crystal  space group  system  theory  result
Hf7N8 (hafnium nitride)  P-1, triclinic  (11-1) face  DFT (r2SCAN)  surface energy 1.82 J/m2
CuNbO3 (copper niobium oxide)  C2/m, monoclinic  -  DD-r²SCANH with spin-orbit coupling  excess of the least direct gap over the band gap by DD-r2SCANH 0.04 eV